Calculated properties

InGaSb2Se2 [Pm]
functional: PET-OMAD-S+D3(BJ) (machine-learned potential)
mean atomic volume: 28.2 Å³ per atom

Al6InN7 [R3m], +1% uniaxial deformation along [0001], cell otherwise fixed
functional: DFT (PBEsol)
frequency of the lowest Γ-point optical mode (negative values denote imaginary frequencies): 66.49 cm^-1

ordered ZnS0.5Te0.5 [R3m], +3% (10-10) biaxial strain
functional: PBEsol on HSE06 bands + spin-orbit coupling
remark: doubtful
μn (directional avg., T = 300 K): 387.8 cm² V⁻¹ s⁻¹
mean μe in the strained plane at 300 K: 406.7 cm² V⁻¹ s⁻¹
electron mobility μe normal to the strain plane at 300 K: 350.1 cm² V⁻¹ s⁻¹
hole mobility at 300 K averaged over x, y and z: 112.3 cm² V⁻¹ s⁻¹
μp (∥ strained plane, avg., 300 K): 71.78 cm² V⁻¹ s⁻¹
p-type carrier mobility at 300 K, perpendicular to the plane of applied strain: 193.4 cm² V⁻¹ s⁻¹

PtTaTl [F-43m]
functional: PET-OMat-S (machine-learned potential)
formation energy per atom: -0.06 eV/atom

GaAlN2 [R3m]
functional: DD-r²SCANH
calculated electronic band gap: 4.62 eV

Sc6CuP2 [P-62m]
functional: DFT (PBEsol)
mean atomic volume: 18.4 Å³ per atom

ordered Sc0.5Al0.5N [P3m1], -0.75% [11-20] uniaxial strain
functional: DFT (PBEsol)
mean atomic volume: 12.2 Å³ per atom

PdPtSi4Zr4 [C2/m]
functional: DFT (PBEsol)
D(E) averaged from about 0.4 eV below to about 0.4 eV above EF: 0.571 states/eV per atom
VRH shear modulus G: 101.9 GPa
aggregate Young's modulus Y (VRH): 255.1 GPa
maximum zone-centre phonon frequency ω_max of the modelled cell: 452.8 cm^-1
energy relative to the composition-weighted average of Zr2PtSi2 and Zr2PdSi2 in their Immm forms: -1.277 meV/atom
polycrystalline Poisson's ratio ν (Hill average): 0.252